Simulation summary

Formula; Symmetry; System; Theory; Remark; Surface energy per unit area [J m⁻²]; observed
L10 AuAg; P4/mmm, no. 123; (1 1 0)-oriented surface, 8.2 Å film; PET-OMat-S (machine-learned potential); -; 0.84; -
L12 FeNi₃; -; (1 1 1)-oriented surface, 8.1 Å film; MEAM (force field); -; 1.92; -
In2NSb; R3m; (11-20) surface, 3.9 Å film; DFT-PBEsol; -; 0.25; -
orthorhombic ordered Hf₀.₇₅Zr₀.₂₅N; Imm2, no. 44; (1 0 0)-oriented surface, 4.8 Å film; DFT-PBE; -; 2.44; -
orthorhombic Ba₃Al₂Si₂; Immm, no. 71; (0 1 0)-oriented surface, 5.1 Å film; DFT-r2SCAN; doubtful: it includes the strain energy of another functional's geometry; 0.66; -
PtPdSi2; Pmn21; (010) surface, 5.6 Å film; PET-OMAD-S (machine-learned potential); -; 1.65; -
tetragonal ZrWTe₈; P422, no. 89; (1 0 0)-oriented surface, 6.5 Å film; PET-OMat-S (machine-learned potential); -; 0.07; -
orthorhombic ordered Sc₀.₈Al₀.₂N; Immm, no. 71; (0 1 0)-oriented surface, 6.7 Å film; DFT-r2SCAN; -; 1.29; -
rhombohedral Zr₃N₂; R-3c, no. 167; (0001)-oriented surface, 10.5 Å film; DFT-PBE; -; 2.36; -
orthorhombic CoNiF₄; Cmmm, no. 65; (0 1 0)-oriented surface, 6.7 Å film; CHGNet 0.3.0 (machine-learned potential); -; 0.38; -
YInN2; P4/mmm; (110) surface, 4.8 Å film; DFT (LDA); doubtful: it includes the strain energy of another functional's geometry; 1.07; -
orthorhombic NiGe; Pnma; (100) surface, 5.3 Å film; PET-OMat-S (machine-learned potential); -; 1.52; -
CdZn4Te5; R3m; (11-20) surface, 4.3 Å film; DFT (LDA); doubtful: it includes the strain energy of another functional's geometry; 0.41; -
orthorhombic ordered Sn₀.₅Si₀.₅O₂; C222₁, no. 20; (1 1 0)-oriented surface, 10.2 Å film; DFT-PBEsol; -; 0.46; -
ZnTe; -; (1 1 0)-oriented surface, 10.9 Å film; PET-MAD-S 1.6 (machine-learned potential); -; 0.36; surface energy 0.56 J/m² ((110) face, fracture energy, fracture experiments)
tetragonal HfO₂; P4₂/nmc, no. 137; (1 0 0)-oriented surface, 14.4 Å film; DFT-PBE; -; 0.90; -